Computed values

revPBE+D3(BJ) gives 2H-SnS2 (P-3m1) an effective mass of electrons of 0.33 m_e.

TASK gives Ge1 Hf2 O8 Si1 (#82) an effective mass of electrons of 1.45 m_e.

GGA-PBEsol predicts that Ca1 Ge1 H2 O4 (#122) has an effective mass of electrons of 0.43 m_e.

PBE+D3 gives Li2SnGeN2O2 (Pc) an effective mass of electrons of 0.34 m_e.

PBE+D3(BJ) predicts that a 2D slab of ordered AlSe0.5S0.5 (#186) (2-layer slab) has an effective mass of electrons of 0.51 m_e.

r2SCAN meta-GGA gives a 2D slab of Cl18 Pb2 Si1 Zn3 an effective mass of electrons of 1.83 m_e.

GGA-PBEsol gives Ag1 Na1 O6 Rb2 Ti2 (#5) an effective mass of electrons of 0.91 m_e.

GGA-PBE gives Ge1 Hf2 N8 Si2 Sn1 (#6) an effective mass of electrons of 0.38 m_e.

GGA-PBE predicts that Al3 Ga1 O8 Rb4 (#115) has an effective mass of electrons of 0.38 m_e.

GGA-PBEsol gives SnGeF4 (C2221) an effective mass of electrons of 0.76 m_e.

PBE+D3(BJ) gives 6R-PbI2 an effective mass of electrons of 0.34 m_e.

PBE+D3 gives ordered Sb2S1.5Te1.5 (#8) an effective mass of electrons of 0.26 m_e.